Compound; Space group; Theory; Result
Ag4Ga4Mg5; I4/m; r²SCAN; "Ag 4d electron count per atom (filled states) 9.8; barycentre of the filled part of the Ag 4d band referenced to the Fermi energy -5.70 eV; Ga 4s electron count per atom (filled states) 1.4; barycentre of the filled part of the Ga 4s band referenced to the Fermi energy -5.95 eV; Ga 4p electron count per atom (filled states) 2.5; barycentre of the filled part of the Ga 4p band referenced to the Fermi energy -3.72 eV"
AgSSb; Pnma; r2SCAN+rVV10; "modulus of rigidity 10.0 GPa; tensile modulus 28.2 GPa; Poisson ratio (ν) 0.41; density ρ 5.45 g cm⁻³; hydrostatic bulk modulus 49.7 GPa; A^U 3.4"
C20H30N4O10; P-1; r2SCAN+rVV10; "average Bader charge of C 0.61 e; average Bader charge of H 0.18 e; average Bader charge of O -1.25 e; average Bader charge of N -1.30 e"
InMg12Sn3; P4/mmm; r²SCAN; "perceptual lightness L* 90; color coordinate a* -1; b* coordinate in CIELAB colour space 1; CIELAB chroma C* 1"
Ag2AlF5; Cmcm; r2SCAN with spin–orbit coupling; "valence-band spin splitting 0.00 meV; valence-band spin-splitting coefficient α 0.00 eV Å; conduction-electron spin splitting 0.00 meV; coefficient α of the linear-in-k spin splitting in the conduction band 0.00 eV Å"
La3Au4Zn2; Amm2; r²SCAN; "volume-specific absorption cross-section σ_abs/V of a small sphere in H₂O (400–700 nm) 23 μm²/μm³; volume-specific absorption cross-section σ_abs/V of a small sphere in H₂O (700–1350 nm) 5.5 μm²/μm³"
CuGa4NiSc2; Amm2; r²SCAN; "absorptive part of the interband relative permittivity at 3 eV 16; absorptive part of the interband relative permittivity at 5 eV 9.6"
As4Ni3PtY2; P-4m2; r²SCAN; "average Bader charge of Y 1.78 e; average Bader charge of Ni -0.17 e; average Bader charge of Pt -0.89 e; average Bader charge of As -0.54 e"